{"formula": "As2 Ga3 In3 P2 Sb2", "sg": "C2", "xc": "r²SCAN", "ρ_calc [g/cm3]": 5.252, "⟨dNN⟩ [Å]": 2.519, "unit-cell edge length a [Å]": 17.84, "cell parameter along the b axis [Å]": 5.957, "length of lattice vector c [Å]": 6.004, "β (conventional cell) [degrees]": 90.06}
{"formula": "ordered Sn₀.₂Ge₀.₈S₀.₂Te₀.₇Se₀.₁", "sg": "Pm", "xc": "GGA-PBEsol", "ρ_calc [g/cm3]": 6.101, "⟨dNN⟩ [Å]": 2.769, "unit-cell edge length a [Å]": 7.137, "cell parameter along the b axis [Å]": 4.115, "length of lattice vector c [Å]": 17.34, "β (conventional cell) [degrees]": 97.50}
{"formula": "Ni2 Pd2 Pt1 Zr1", "sg": "Imm2", "xc": "r²SCAN", "ρ_calc [g/cm3]": 11.82, "⟨dNN⟩ [Å]": 2.578, "unit-cell edge length a [Å]": 4.852, "cell parameter along the b axis [Å]": 5.149, "length of lattice vector c [Å]": 6.934, "mean separation ⟨d⟩ between nickel and its 6 closest neighbors [Å]": 2.460}
{"formula": "Ba3Mg6Pt3AgAu2", "sg": "Fmm2", "xc": "GGA-PBEsol", "ρ_calc [g/cm3]": 7.766, "⟨dNN⟩ [Å]": 2.842, "unit-cell edge length a [Å]": 6.203, "cell parameter along the b axis [Å]": 18.65, "length of lattice vector c [Å]": 12.16, "mean separation ⟨d⟩ between gold and its 5 closest neighbors [Å]": 2.790}